When a 2D slab of AlBN2 is calculated with RPBE, the E_vac − E_CBM is 1.83 eV. We ran DFT-PBEsol on the (001) surface plane of molybdomenite (lead(II) selenite) (d_slab = 12.8 Å) and found that its calculated energy gap is 3.16 eV. In experiments on bulk PbSeO3 (P21/m), the band gap is 3.17 eV. When a 2D slab of monoclinic PtSnS4 [C2/m, #12] (number of layers: 1) is calculated with DFT (LDA) (remark: doubtful: it includes the strain energy of another functional's geometry), the formation enthalpy is -0.49 eV per atom. We ran SevenNet-l3i5 (machine-learned potential) on tetragonal barium plumbate [I4/mcm, #140] and found that its formation enthalpy is -1.70 eV per atom. When Va_Pt (q = 0) (site 2 of 5) in triclinic ordered PtS0.8Se1.2 [P1, #1] (periodic cell with 30 atoms) is calculated with MS2, the mean density of states in a window of roughly ±0.4 eV centred on EF is 0.303 states/eV per atom. When a 2D slab of monoclinic SnGeSb4Te8 [C2/m, #12] (number of layers: 1) is calculated with HSE06@PBE, the calculated minimum direct band gap is 1.016 eV. We ran vdW-DF-cx on HfSiC2 [P3m1] and found that its calculated energy gap is 1.17 eV. We ran DFT-PBE on the (110) surface plane of tetragonal ordered Sn0.5Ge0.5O2 [I41md, #109] (d_slab = 4.7 Å) and found that its valence band maximum below the vacuum level is 8.17 eV. We ran SevenNet-0 (machine-learned potential) on the (001) surface plane of orthorhombic Mo2W [Fmmm, #69] (d_slab = 13.3 Å) and found that its surface energy γ is 2.47 J m-2. When Zn substituting for In in InSn [Pm-3m] (1 in 16) is calculated with PET-OMat-S (machine-learned potential), the substitution energy is 0.30 eV. We ran DFT (r2SCAN) on Pb_Al in tetragonal LSAO (SrLaAlO4) [I4mm, #107] (1 in every 5 substituted) and found that its unit cell dimension a is 3.859 Å, its lattice parameter c is 12.69 Å, its average distance from the dopant site to its 6 nearest neighbors is 2.222 Å and its ΔV/V (per-atom volumes) is 6.530 %. We ran DFT (LDA) on monoclinic SnGe2O6 [C2, #5] and found that its atomic volume is 13.7 Å3/atom. When orthorhombic bismuth antimonate (BiSbO4) [Cmmm, #65] is calculated with hybrid DFT (HSE06), the calculated max. energy gap near EF is 2.016 eV and the calculated E_LUMO − E_HOMO is 2.016 eV. We ran rev-vdW-DF2 on trigonal B2CTe [P3m1, #156] and found that its mean density of states in a window of roughly ±0.2 eV centred on EF is 0.223 states/eV per atom and its average band velocity magnitude at EF is 6.197 10⁵ m/s. When Ga substituting for Fe in FeTe [Cmme] (under -2.4% of biaxial strain in the (001) plane, 1 in 16) is calculated with MACE-MPA-0 (machine-learned potential) (remark: doubtful: it includes the strain energy of another functional's geometry), the substitution energy is 0.13 eV. We ran DFT (r2SCAN) on Ru_P (q = 0) in filled skutterudite Ru4EuP12 (periodic cell with 34 atoms) (remark: doubtful) and found that its mean density of states in a window of roughly ±0.4 eV centred on EF is 0.327 states/eV per atom and its degree of spin polarisation around EF is 33.54 %. We ran DFT (r2SCAN) on a neutral Al-on-Cd antisite in MgSc4CdAl2 [R-3m] (32-atom cell, from the pure elements) and found that its formation enthalpy is -0.34 eV. We ran LAK on the (110) surface plane of monoclinic Na2PS3 [C2/m, #12] (d_slab = 11.1 Å) and found that its valence band maximum below the vacuum level is 5.34 eV. We ran DFT (LDA) on S_Mo (q = 0) in a sheet of molybdenum(IV) sulfide (MoS2) (biaxially strained in plane by +1.5%, supercell of 36 atoms, sulfur-rich) and found that its formation enthalpy is 2.63 eV. When Sn substituting for Ga in CuPt-ordered InGaAs2 [R3m] (1 in 7) is calculated with DFT (r2SCAN), the unit cell dimension a is 4.208 Å, the lattice parameter c is 20.56 Å, the average distance from the dopant site to its 4 nearest neighbors is 2.704 Å and the ΔV/V (per-atom volumes) is 2.576 %. We ran DFT-PBEsol on the (100) surface of ThCo2Si2 [I4/mmm] (4.0 Å film) and found that its surface energy γ is 2.05 J m-2. We ran PET-OMat-S (machine-learned potential) on Va_Cs (q = 0) in tetragonal ordered Cs0.5Rb0.5 [P4/mmm, #123] (Cs-rich limit, 32-atom supercell) (remark: doubtful: it relaxed to a cell whose proportions differ from the given one's by over 8%) and found that its formation enthalpy is 0.24 eV. When the (010) surface plane of orthorhombic IrTiO4 [Cmmm, #65] (d_slab = 9.8 Å) is calculated with DFT-PBE, the mean density of states in a window of roughly ±0.2 eV centred on EF is 0.523 states/eV per atom. When trigonal B6As2PSb3 [P31m, #157] is calculated with SevenNet-l3i5 (machine-learned potential), the bulk modulus B is 128 GPa. When Zn_Mg (q = 0) (site 3 of 3) in monoclinic ZnMg2O3 [P2/m, #10] (periodic cell with 48 atoms) is calculated with DFT (r2SCAN), the mean outward NN displacement Δr around the defect is 0.025 Å and the greatest distance moved by any host atom is 0.026 Å. We ran WC on the (110) surface plane of cubic niobium(IV) carbide (NbC) [F-43m, #216] (d_slab = 10.2 Å) and found that its mean density of states in a window of roughly ±0.2 eV centred on EF is 0.478 states/eV per atom. We ran PET-OMat-S (machine-learned potential) on orthorhombic SnIn2Mg [Cmmm, #65] and found that its modulus of rigidity (Hill average) is 8.42 GPa, its aggregate Young's modulus Y (VRH) is 23.62 GPa and its highest Γ-point phonon frequency of the simulation cell is 162.4 cm-1. When Va_C (q = 0) in orthorhombic Ti4CN [Cmmm, #65] (24-atom cell, μi = μi(pure element)) is calculated with DFT-PBE (remark: doubtful: it includes the strain energy of another functional's geometry), the formation enthalpy is 2.43 eV. When Sc2O3 [R-3c] is calculated with hybrid DFT (HSE06), the calculated max. energy gap near EF is 5.990 eV and the calculated E_LUMO − E_HOMO is 5.990 eV. As measured, Sc2O3 (Ia-3) has a band gap of 5.9 eV (single crystal). We ran DFT-PBE on the (11-20) surface of Mg4TeSe3 [R3m] (6.5 Å film) and found that its E_vac − E_CBM is 3.36 eV. When a 2D slab of rhombohedral HgPbTe2 [R3m, #160] (number of layers: 1) is calculated with SCAN, the valence band maximum below the vacuum level is 5.29 eV. When the (001) surface of rock-salt YAs [Fm-3m] (23.0 Å film) is calculated with WC, the work function is 4.12 eV.